r2SCAN predicts that the (001) surface of c-Si (6.8 Å film, hydrogen-capped) has a surface energy relative to the bulk and H2 molecules of 0.511 J/m². rev-vdW-DF2 gives the (10-10) surface of Ge1 Sn1 in P-3m1 (7.4 Å film, hydrogen-capped) (remark: doubtful: it includes the strain energy of another functional's geometry) a surface energy relative to the bulk and H2 molecules of 0.392 J/m².